Calculated properties

## monoclinic CaTeO4 in P2/c, antimony-on-calcium substitution, site fraction 1/8
DFT-HSE06 results
theoretical widest gap near the Fermi level: 2.510 eV
theoretical gap between filled and empty levels: 0.000 eV